When the neutral Vac_Pt defect in hexagonal Hf-Pt compound Hf5Pt3 (space group P63/mcm, hexagonal) (32 atoms per supercell) is calculated with MS-PBEl, the density of states within about 0.4 eV of the Fermi level is 0.894 states/eV per atom.
When Rh3Pt5 (space group I4/mmm) is calculated with r2SCAN, the density of states within about 0.4 eV of the Fermi level is 1.539 states/eV per atom.
When the La_Mo defect (12-fold site) in tetragonal Mo3B2 (molybdenum boride) (space group P4/mbm, tetragonal) (1 in every 18 substituted) is calculated with HSE06, the density of states within about 0.4 eV of the Fermi level is 0.446 states/eV per atom.
We ran r2SCAN+SOC on rhombohedral Pt-Ag compound Pt7Ag6 (space group R-3m, rhombohedral) and found that its density of states within about 0.4 eV of the Fermi level is 0.509 states/eV per atom.